YGaN2 in P-4m2
functional: PBEsol
remark: without LO-TO splitting
ω_max(Γ): 602 cm⁻¹

AlSc3C in Pm-3m, in the unit cell of Ti3AlC
functional: r²SCAN
mean nearest-neighbor separation: 2.256 angstrom
mean Sc-site bond distance (CN = 2): 2.084 angstrom